We ran PBEsol+DMFT on Au4Ni3 (space group I4/mmm, no. 139) (uniaxial strain ∥ [100]: +1.2%) and found that its theoretical bandgap energy is 0.00 eV.